Q: What does HSE06-D3(BJ)//r2SCAN+rVV10 give for the reaction Si3H8(g) + H* → Si2H5* + SiH4(g) (exchange with a surface group; the molecule's Si atom gives one of its own H atoms to the leaving group, and takes the surface's) at a surface Si atom on Si(111):H (1.15 nm² cell) (remark: its k-points omit Γ, so the gap may be too wide; the saddle covers only part of the step)?
A: The calculated thin-slab band gap including surface states at the transition state is 1.68 eV.

Q: What does HSE06-D3(BJ)//r2SCAN+rVV10 give for the etch step (*O)2SiF2 + COF2(g) → (*O)SiF3 + *OCOF (COF2 breaking the Si-O back bond) on amorphous SiO2 with 4.1 F per nm² (at the Si that starts bonded to F at 1.56, F at 1.58, O at 1.60 and O at 1.61 Å, whose 1.61 Å bond breaks, 1.45 nm² cell) (remark: one edge is a state of the slab's back; one patch of a glass that a learned potential made; one site of one small amorphous model; the surface is metastable, as it has a lower form)?
A: The calculated E$_{gap}$ (thin slab, incl. surface states, before reaction) is 7.63 eV, the highest occupied level of the slab relative to the vacuum level before reaction is -9.82 eV, the position of the slab's lowest empty level prior to reaction, with the vacuum level set to zero is -2.19 eV, the calculated band gap of the thin slab at the transition state, including surface states is 7.61 eV and the calculated band gap of the thin slab with adsorbed products, including surface states is 7.45 eV.

Task: estimate the HSE06-D3(BJ)//r2SCAN+rVV10 result for the etch step (*N)3Si(NH2) + HF(g) + NH3(g) → (*N)3SiF + NH3(g) + NH3(g) (HF replacing NH2, with NH3 as the proton's relay) on β-Si$_3$N$_4$(10-10) with 4.5 × 10¹⁴ NH$_2$/cm² and 4.5 × 10¹⁴ NH/cm² (1.32 nm² cell).
Answer: calculated E$_{gap}$ (thin slab, incl. surface states, before reaction) 4.67 eV, highest occupied level of the slab relative to the vacuum level before reaction -5.52 eV, position of the slab's lowest empty level prior to reaction, with the vacuum level set to zero -0.85 eV, calculated E$_g$ (thin slab with surface states, after the step, any gaseous product desorbed) 4.77 eV, slab HOMO energy vs. vacuum after reaction, with any gas-phase product removed -5.61 eV and vacuum-referenced energy of the slab's lowest unoccupied state after reaction and desorption of any volatile product -0.85 eV